Simulation summary

Crystal, Space group, Theory, Remark, Average electron effective mass [m₀]
Ag2TiSe3 (silver titanium selenide), No. 44, DFT-PBEsol, doubtful, 1.22
Ba5Bi2O2 (barium bismuth oxide), No. 123, HISS+SOC, doubtful: the gap is so narrow that the bands may be inverted, 0.15
Rb5HBr3F, No. 8, hybrid DFT (HSE06), -, 0.78
Li2LuBiTe4 (lithium lutetium bismuth telluride), No. 10, DFT (r2SCAN), doubtful, 0.25
ZnCd3Te4 (zinc cadmium telluride), No. 25, AM05, -, 0.07
AgTlGeCl6, No. 149, r2SCAN+SOC, -, 1.04
SrMg2Sb2O8, No. 148, hybrid DFT (HSE06), -, 0.39
AgCuAl2Te4 (silver copper aluminum telluride), No. 121, DFT (r2SCAN), -, 0.14
Li2B2STe2Se, C2, revTPSS, -, 0.42
ScGa4AlN6 (scandium gallium aluminum nitride), No. 156, DFT-PBEsol, -, 0.21
MgIn2Te4, P-42m, rMGGAC, doubtful, 0.22
Bi2In2S3O3, No. 1, DFT-PBEsol, -, 0.45
In5GaAs2P2Sb2, No. 5, HISS, -, 0.06
RbSnInCl6 (rubidium tin indium chloride), No. 149, HISS, -, 1.02
K2AgYI6, R3, r2SCAN+SOC, -, 0.65
CsGaGeSeS3, No. 1, DFT-PBEsol, -, 0.34